According to DFT (PBE), HfWS$_{4}$ (Cmmm) has a N(E) within ~0.2 eV of E$_{F}$ of 0.671 states/eV per atom.
At the rev-vdW-DF2 level, ordered SnS$_{0.5}$Se$_{0.5}$ (Amm2) shows a density ρ of 5.656 g/cc, a mean nearest-neighbour distance of 2.670 Å, a lattice constant a of 4.198 Å, a lattice parameter b of 4.188 Å, a length of lattice vector c of 11.64 Å and an avg. NN distance at the Sn site (5 neighbors) of 2.913 Å.